First-principles data

| Formula | Space group | Method | Result |
|---|---|---|---|
| Al<sub>2</sub>CO | #166 | PET-OMAD-S+D3(BJ) (machine-learned potential) | VRH shear modulus G 132.5 GPa; Hill Young's modulus E<sub>H</sub> 325.5 GPa; c<sub>11</sub> 399.8 GPa; c<sub>12</sub> 107.2 GPa; c<sub>13</sub> 90.06 GPa; c<sub>33</sub> 425.4 GPa |
| In2Al4P3Sb3 | P3m1 | r2SCAN | V/N 27 A^3/atom |